DFT results

## F-43m BAs containing 5.7×10²⁰ cm⁻³ of Te_As defects (1.56% of As sites), neutral dopants in a periodic supercell, undoped r2SCAN lattice parameters, without SOC
TASK on r²SCAN geometries results
remark: not checked against measurements
number of free electrons per dopant: 1

## HfZrO4 [Pc], C on O's site next to Mg on Hf's site, polar orthorhombic phase, Hf and Zr in alternate (001) planes, charge -1, spin 1/2, on the O site with 2 Hf and 1 Zr at a mean 2.11 Å, about C1 symmetry, nucleus: Hf with 6 O at 2.10 to 2.38 Å and 1 C at 2.21 Å, 2.21 Å from the atom with the most spin
HSE06 hybrid DFT results
remark: the isotropic part lacks core polarization
isotropic ¹⁷⁷Hf hyperfine coupling a: 98.3 MHz
axial ¹⁷⁷Hf hyperfine coupling b (A∥ = a + 2b): 8.13 MHz